We ran r²SCAN on BiCrMn6O12 in Cm and found that its calculated E_CBM − E_VBM over the mesh k-points only (may exceed the true Eg, taken as 0 if below 0.1 eV) is 0.00 eV. When Fe10ErSi2 in Immm is calculated with PBE (remark: 4f levels left out), the calculated E_CBM − E_VBM over the mesh k-points only (may exceed the true Eg, taken as 0 if below 0.1 eV) is 0.00 eV.